First-principles data

Compound	Symmetry	Method	Result
SmAgS2	R-3m	PBEsol+U	mean density of states in a window of roughly ±0.2 eV centred on EF 1.155 states/eV per atom; average Fermi velocity 1.911 10⁵ m/s; spin polarization near EF 53.63 %; largest single-site spin moment (m_max) 5.388 Bohr magnetons
Ta2Si	I4/mcm	HSE06	mean density of states in a window of roughly ±0.2 eV centred on EF 0.384 states/eV per atom